wurtzite AlN, B_Al-N_i, charge +2, Cs symmetry, local vibrational mode: the 3rd highest of 5 / DFT (r2SCAN) / vibration angle of the defect's B atom with respect to the c-axis 58 degrees
wurtzite GaN, P_N-N_i, charge 0, Cs symmetry, local vibrational mode: the 3rd highest of 4, shared by the defect's N and P, in a phonon gap / DFT (r2SCAN) / vibration angle of the defect's N atom with respect to the c-axis 67 degrees